At the vdW-DF-cx level, NiSe2 (space group P-3m1) (+2.4% biaxial strain in (0001), no Poisson relaxation) (remark: without LO-TO splitting) shows a highest-frequency Γ mode without LO–TO splitting of 237 cm⁻¹.